Simulation summary

When a gold substitutional paired with the vanadium interstitial in Si (net magnetization 2 μB (q = +2), 1 μB (q = +1)) is calculated with HISS (remark: may be a broken-symmetry spin state; this method missed its lab check), the double donor level (2+/+) above Ev is 0.18 eV and the double donor level (2+/+) below Ec is 1.24 eV.
When the reaction Ni(tmeda)Cl2* → Ni(CH3N(CH2)CH2CH2N(CH3)CH3)Cl2* + H* on Al/Ni-terminated NiAl(110) precovered with 11.0 H per nm² (1.64 nm² cell, tmeda: tetramethylethylenediamine) is calculated with r²SCAN+rVV10//rev-vdW-DF2 (remark: the same calculation in rev-vdW-DF2 missed its lab check on clean surfaces' barriers; may be bound too weakly, as this method favours another spin), the energy barrier for the surface reaction from the adsorbed initial state is 1.72 eV and the ETS(covered) − ETS(clean), both relative to the gas phase is 0.26 eV.